Calculated properties

When intermetallic AgCu2Sn (P2_1/m, monoclinic) is calculated with GGA-PBEsol, the electronic DOS in a window of about ±0.2 eV centered on the Fermi energy is 0.280 states/eV per atom.
When a neutral interstitial O atom (O_i) in Cs3HF2 (Immm, orthorhombic) (30-atom supercell, referenced to the pure elements) is calculated with GGA-PBEsol, the formation energy is -3.5 eV.
We ran r²SCAN on the platinum iridium silicide Pt3IrSi4 (Cm, monoclinic) and found that its mass density is 12.46 g/cc, its mean nearest-neighbour distance is 2.409 Å, its unit-cell parameter a is 11.04 Å, its b is 7.180 Å, its lattice constant c is 5.989 Å and its angle between the a and c axes of the conventional cell is 90.02 °.
We ran GGA-PBEsol on the (010) surface of Hf2SiSn (P21/m) (7.8 Å film) and found that its mean nearest-neighbour distance is 2.643 Å, its film thickness t from the outermost nuclear positions is 6.624 Å and its closest atom–atom distance is 2.396 Å.
When a neutral Se-site vacancy (V_Se) (site 2 of 4) in tantalum titanium selenide TaTi3Se8 (P-3m1, trigonal) (supercell of 36 atoms) is calculated with PBE+D3(BJ), the electronic DOS in a window of about ±0.4 eV centered on the Fermi energy is 0.464 states/eV per atom.
When NbV3O8 (Pmm2) is calculated with vdW-DF-cx, the electronic DOS in a window of about ±0.4 eV centered on the Fermi energy is 0.332 states/eV per atom, the spin polarization ratio near the Fermi energy is 68.38 % and the largest on-site spin moment is 1.328 μ_B.
When a (111) film of LiAl3 (about 12 Å thick, with Mg for the outermost Al) is calculated with GGA-PBEsol, the calculated band-gap energy is 0.0 eV.
When intermetallic Na2Au (I4/mcm, tetragonal) is calculated with DFT-LDA (remark: doubtful: it includes the strain energy of another functional's geometry), the ΔHf is -0.2 eV/atom.